Calculated properties

Mo2SeS3, sheet by PBE (remark: doubtful) => ionisation energy 5.55 eV
24R-SiC [R3m, #160], (0001) in-plane biaxial strain of +3.6%, no out-of-plane cell relaxation by Tersoff (force field) => E_strained − E_unstrained 45.78 meV atom⁻¹, mean in-plane stress σ∥ (positive = tensile) 19.22 GPa
BiSbSeTe2, 2D slab, ΔL/L0 = +4.5% along the in-plane direction orthogonal to a shortest lattice vector, other dimensions clamped by r2SCAN => ionisation energy 5.42 eV
monoclinic YGa3Al2N6 [Cm, #8] by PBE => volume 12.3 Å³ per atom
trigonal ordered Ga0.5Al0.5N [P3m1, #156], fixed InAlN2 cell by PBEsol => orientationally averaged effective hole mass (harmonic average) 0.486 mₑ
YSb3Te6, sheet, on the lattice of BiSb3Te6 by BLYP (remark: doubtful) => ionisation energy 5.01 eV
monoclinic ordered Hf0.5Zr0.5Sn0.5Ge0.5O4 [Pm, #6], -1% strain applied along the [001] axis by PBEsol => a-axis lattice constant 4.740 angstrom, unit cell dimension b 3.157 angstrom, c lattice constant 9.347 angstrom, crystallographic density Dx 6.995 g/cc, mean NN distance 1.996 angstrom, shortest Hf–neighbor distance in the first coordination shell 2.052 angstrom
CrTiCN [Pmmm] by r2SCAN+rVV10 => mean density of states in a window of roughly ±0.4 eV centred on EF 0.069 states/eV per atom, max. atomic spin moment ms 2.575 μB